RPBE//r2SCAN+rVV10 gives the reaction SiCl2(g) + Cl* → SiCl3* (insertion in a surface bond) at a surface Si atom on Si(111):Cl (in-plane supercell area 1.15 nm²) (remark: not checked against measurements) an activation barrier (from the adsorbed state) of 1.55 eV, a transition-state energy (relative to the separated reactants) of 1.70 eV, a reverse barrier of 1.35 eV and an overall barrier (largest rise from any state to a later one) of 1.70 eV.

optB88-vdW//r2SCAN+rVV10 predicts that the reaction O-H* + BuCN → O-(BuCN·H)* (BuCN = pentanenitrile) on amorphous SiO<sub>2</sub> surface with an OH density of 4.1 nm⁻² (in-plane cell area 1.45 nm²) (remark: r2SCAN+rVV10 missed its lab check on barriers; a lower path may exist; one patch of a glass that a learned potential made; the slab has a lower form) has an activation barrier (from the adsorbed state) of 1.91 eV and a transition-state energy (relative to the separated reactants) of 0.46 eV.